Simulation summary

Calculations on the (100) surface of CrB-type ZrAl in Cmcm with r2SCAN meta-GGA yield a surface energy of 1.9 J/m2.

Calculations on the (21-31) MnFe3Si4 surface in #146 with r2SCAN meta-GGA yield a surface energy of 2.1 J/m2.

With r2SCAN meta-GGA, we obtain for the (0001) surface of Nb2Ni3Si in P63/mmc a surface energy of 2.5 J/m2.

Calculations on the (0001) surface of In3Te2 in R-3m with r2SCAN meta-GGA yield a surface energy of 0.2 J/m2.

With r2SCAN meta-GGA, we obtain for the (101) surface of CaPdCu in Imma a surface energy of 1.1 J/m2.

With r2SCAN meta-GGA, we obtain for the (010) Ga16Al16As31P surface in #42 a surface energy of 0.8 J/m2.

With r²SCAN+rVV10, we obtain for the (210) BaTeS3 surface in #62 a surface energy of 0.4 J/m2.

Calculations on the (100) monoclinic GaAlO3 surface with r2SCAN meta-GGA yield a surface energy of 0.8 J/m2.

Calculations on the (102) Cu2InBS4 surface in #82 with r2SCAN meta-GGA yield a surface energy of 0.5 J/m2.

Calculations on the (11-3) surface of DyPt3Si2 in C2/m with r2SCAN meta-GGA yield a surface energy of 1.3 J/m2.

With r2SCAN meta-GGA, we obtain for the (211) Ga3AlP4 surface in #121 a surface energy of 1.1 J/m2.

Calculations on the (100) surface of Y5Ir2Te2 in Cmce with r2SCAN meta-GGA yield a surface energy of 0.4 J/m2.

With r²SCAN+rVV10, we obtain for the (10-12) Sc3Bi2Se surface in #194 a surface energy of 1.0 J/m2.

Calculations on the (11-1) AgAlTeS surface in #9 with r2SCAN meta-GGA yield a surface energy of 0.4 J/m2.

Calculations on the (20-1) surface of Er3Rh7P4 in C2/m with r2SCAN meta-GGA yield a surface energy of 1.6 J/m2.

With r²SCAN+rVV10, we obtain for the (102) Hg3ZnS4 surface in #121 (remark: perhaps lowered by a distortion) a surface energy of 0.4 J/m2.